Computed values

[optB88-vdW//rev-vdW-DF2] decomposition of surface-bound CH2NC to surface-bound CHNC and hydrogen adatom on Ru(0001) (remark: not checked against measurements): reaction energy (each species adsorbed separately) = 0.00 eV
[optB88-vdW//rev-vdW-DF2] decomposition of adsorbed MoN(CO)2 to adsorbed MoN(CO) and adsorbed CO on the Mo(110) surface (remark: this method puts whole depositions too far uphill): reaction energy (each species adsorbed separately) = 0.19 eV